Simulation summary

Crystal & Space group & Case & Method & Remark & Result \\
\hline
Fe5CoNi & Cm & -3% biaxial strain in the (100) plane & GAM & - & density of states within about 0.2 eV of the Fermi level 0.792 states/eV per atom; spin polarisation near the Fermi level -66.77 %; largest spin moment on one atom 2.886 μB; energy relative to the unstrained cell 18.65 meV/atom; mean in-plane stress, positive in tension -8.028 GPa \\
HfZrPt2Pd4 & P4/mmm & +1.6% biaxial strain in the (110) plane & PBEsol & doubtful: the average over energy may be far from the value at the Fermi level itself, and can even change the other way & density of states within about 0.2 eV of the Fermi level 0.264 states/eV per atom \\